DFT results

WC run on SnGe7C4 (P3m1), P substituting for C (site 3 of 4), 25% P finished: DOS within ~0.4 eV of EF = 0.277 states/eV per atom